DFT results

r²SCAN+rVV10 gives praseodymium aluminum nitride (Pr₃AlN) (No. 221) a V/N of 25 Å³ per atom. r²SCAN gives Sc2Nb2C3 (R-3m) a formation enthalpy of -0.7 eV/atom.